Task: estimate the DFT (PBEsol) result for AgBi₂Sb (Pmmm).
Answer: energy of formation 0.2 eV/atom

Task: estimate the OFR2 result for S (P3₂21) (P = 0.5 GPa).
Answer: mean electron mass 0.82 m_e

Q: What does PET-MAD-S 1.6+D3(BJ) (machine-learned potential) give for Hf₂Sn₃S₆Se₄ (P3m1)?
A: The volume is 24 Å³/atom.

Task: estimate the DFT (PBEsol) result for CuHgTlTe₃ (Cm) (same cell size and shape as CuHgInTe₃).
Answer: bulk modulus 50 GPa

Task: estimate the DFT (r2SCAN) result for TiCo₂Al₂ (R3m) (uniaxial strain ε = -3% along [0001]).
Answer: net moment 0.4 μB/atom

Q: What does hybrid DFT (HSE06) give for LiAgNaTaTe₄ (P222) (same cell size and shape as LiAgCuTaTe₄)?
A: The theoretical band gap is 1.3 eV.

Task: estimate the SCAN result for AgCd₂GaO₄ (Fmm2).
Answer: density of states within about 0.4 eV of the Fermi level 0.251 states/eV per atom

Q: What does hybrid DFT (HSE06) give for CaFeOTe (Cmcm)?
A: The mean distance from the Te site to its 2 nearest neighbours is 3.079 Å.

Task: estimate the DD-r2SCANH result for Al₅As₃Se₃ (Pmm2).
Answer: theoretical smallest direct gap 2.369 eV

Q: What does HSE12s give for Mg₃Y₂CuAu (Amm2)?
A: The theoretical band gap is 0.0 eV.

Q: What does hybrid DFT (HSE06) give for KMoOsO₆ (P312)?
A: The theoretical band gap is 1.3 eV.

Task: estimate the DFT (r2SCAN) result for Nb₄WCr₃N₄ (Amm2).
Answer: lattice constant a 3.034 Å, lattice constant b 6.060 Å, lattice constant c 14.95 Å, density 9.273 g/cm³ and mean distance to the nearest neighbour 2.094 Å